DFT results

* cubic MgHf3N in Pm-3m, No. 221: LDA cell volume per atom 16.8 Å³/atom
* orthorhombic Nb3Co4Ge2Si2 in Immm, No. 71: r²SCAN+rVV10 cell volume per atom 13.2 Å³/atom